Simulation summary

When Sc₂GaAl₂Sb₅ (Imm2) is calculated with SevenNet-0 (machine-learned potential), the lowest optical phonon frequency at Γ (imaginary shown as negative) is 13.90 1/cm.
We ran GFN1-xTB (tight binding) on WMoS2Se2 (Pm) and found that its lowest optical phonon frequency at Γ (imaginary shown as negative) is 23.24 1/cm.
We ran PET-MAD-S 1.6 (machine-learned potential) on B4 MgSe and found that its lowest optical phonon frequency at Γ (imaginary shown as negative) is 60.41 1/cm.
When CdTe (ε_biax = +1% in the (111) plane) is calculated with DFT-PBE, the lowest optical phonon frequency at Γ (imaginary shown as negative) is 127.3 1/cm.
We ran PET-MAD-S 1.6 (machine-learned potential) on HfZrTi₂Si₄ (Pmmm) and found that its lowest optical phonon frequency at Γ (imaginary shown as negative) is -56.54 1/cm.
We ran DFT-PBEsol on Al2PAs (R3m) (+2.4% biaxial strain in the (0001) plane, other dimensions held) and found that its lowest optical phonon frequency at Γ (imaginary shown as negative) is 89.64 1/cm and its mean high-frequency relative permittivity is 9.104.
We ran DFT (LDA) on In₂PSb (R3m) and found that its lowest optical phonon frequency at Γ (imaginary shown as negative) is 40.17 1/cm.
We ran GFN1-xTB (tight binding) on Al₅P₄As (R3m) and found that its lowest optical phonon frequency at Γ (imaginary shown as negative) is 51.27 1/cm.
When Al₃Mn (Pm-3m) is calculated with SevenNet-0 (machine-learned potential), the lowest optical phonon frequency at Γ (imaginary shown as negative) is 139.1 1/cm.
When NaAgCl₂ (P4/mmm) (ε_biax = +1.6% in the (110) plane) is calculated with DFT-PBEsol, the lowest optical phonon frequency at Γ (imaginary shown as negative) is 48.66 1/cm, the mean high-frequency relative permittivity is 3.956 and the long-wavelength index of refraction (isotropic average) is 1.989.
When TaTi₂N₃ (P-6m2) is calculated with MACE-MPA-0 (machine-learned potential), the lowest optical phonon frequency at Γ (imaginary shown as negative) is 121.8 1/cm.
We ran DFT-PBEsol on YInN₂ (P4/mmm) and found that its lowest optical phonon frequency at Γ (imaginary shown as negative) is 116.4 1/cm.